First-principles data

When Pt1 S1 Sn1 (space group Pca2_1, no. 29) is calculated with DFT (PBEsol), the shear modulus (Hill average) is 66.93 GPa, the Young's modulus (Hill average) is 172.0 GPa, the Poisson's ratio (Hill average) is 0.285, the longitudinal speed of sound in a polycrystal is 4.705 km/s and the transverse speed of sound in a polycrystal is 2.579 km/s.
When the (110) face of B2 Ni3 Pt2 (space group C2/m, no. 12) (8.4 Å film) is calculated with DFT (PBEsol), the calculated band gap is 0.0 eV.
We ran vdW-DF-cx on the (100) surface of BaSrMgAs2 (space group Cmc21) (9.0 Å film) and found that its ionization potential is 3.1 eV.
We ran WC on Ag3 Al2 O6 Sc1 (space group C2/m, no. 12) (remark: doubtful) and found that its hole mass (harmonic mean over directions) is 2.482 m_e.
We ran vdW-DF-cx on Pt2 S2 Se5 Te1 Zr2 (space group Pm, no. 6) (remark: doubtful: it includes the strain energy of another functional's geometry) and found that its energy of mixing from Zr2Pt2S3Se5 and Zr2Pt2Te3Se5 in the Pm structure is 50.91 meV/atom.
We ran r²SCAN+D3(BJ) on Nb1 S8 Ta1 V1 W1 (space group Pmm2, no. 25) and found that its energy of formation is -1.2 eV per atom.
When the (010) face of O4 W1 Zn1 (space group P2_1/c, no. 14) (11.7 Å film) is calculated with WC, the electron affinity is 4.8 eV.
We ran r²SCAN+rVV10 on N at the S position (next to 2 Mn and 1 Ni) in Mn1 Ni1 S4 (space group Imma, no. 74) (6.25% N) (remark: not the ground state) and found that its density of states within about 0.4 eV of the Fermi level is 0.285 states/eV per atom, its spin polarisation near the Fermi level is 3.05 %, its net spin moment of the cell is 10.65 μB and its largest spin moment on one atom is 2.982 μB.